In4Ga4As7Sb (Amm2), -0.8% uniaxial strain along [100] by DFT (PBEsol) → longest distance from Ga to its first shell of neighbours 2.599 Å, mean transverse strain 0.216 %
GaAl2N3 (Cmc21, #36) by DFT (PBEsol) → longest distance from Ga to its first shell of neighbours 1.953 Å
ordered Ga1.5Al0.5O3 (Cm, #8), -2% uniaxial strain along [001] by DFT (PBEsol) → longest distance from Ga to its first shell of neighbours 2.061 Å, mean transverse strain 0.660 %
ordered In0.5Ga1.5O3 (Cm, #8), +4.5% biaxial strain in the (010) plane by DFT (PBE) → longest distance from Ga to its first shell of neighbours 2.284 Å, strain normal to the (010) plane -2.225 %